DFT results

CsCl-type TiFe, (001) biaxial strain, ε∥ = +3.6%, ε⊥ = 0
functional: DFT-PBEsol
mean nearest-neighbour (NN) spacing: 2.587 Å
smallest first-neighbour distance of iron: 2.587 Å
maximum first-shell bond length around iron: 2.587 Å

As3 B5 Ga1 N3 in Cm
functional: DFT-PBEsol
calculated Eg: 0.00 eV

In2SeS, sheet
functional: DFT (r2SCAN)
remark: doubtful
CBM depth below vacuum: 3.64 eV

Al1 Hf2 Ni2 in P4/mbm, (001) plane strained biaxially by +1.6%
functional: PET-MAD-S 1.6 (machine-learned potential)
V/N: 16.1 Å³/atom